compound & symmetry & system & functional & remark & result \\
\hline
K$_2$AuAsS$_4$ & P2$_1$/m, #11 & neutral vacancy on the As sublattice (VAs), 32-atom cell & TASK & - & calculated width of the largest electronic gap close to E$_F$ 1.416 eV; calculated E$_{LUMO}$ − E$_{HOMO}$ 0.000 eV \\
Al$_2$WO$_6$ & P-31m, #162 & neutral vacancy on the Al sublattice (VAl), 27-atom cell & r2SCAN50 & doubtful & calculated width of the largest electronic gap close to E$_F$ 3.918 eV \\
Sr$_3$Ga$_3$Ge$_2$TaO$_{14}$ & P321, #150 & - & AM05 & - & calculated width of the largest electronic gap close to E$_F$ 3.596 eV; calculated E$_{LUMO}$ − E$_{HOMO}$ 3.596 eV \\
YRhZn4 & F-43m & neutral Zn vacancy, 24-atom cell & HSE06 & - & calculated width of the largest electronic gap close to E$_F$ 0.387 eV; calculated E$_{LUMO}$ − E$_{HOMO}$ 0.000 eV \\